Computed values

Al4IrY (Pmma, orthorhombic) | DFT-r2SCAN | lightness (L*): 81 | a* coordinate in CIELAB color space: -1 | CIE 1976 b* coordinate: 3 | CIELAB chroma C*: 4
AuPd12Hf3 (P4/mmm, tetragonal) | DFT-r2SCAN | lightness (L*): 82 | a* coordinate in CIELAB color space: -4 | CIE 1976 b* coordinate: -1 | CIELAB chroma C*: 4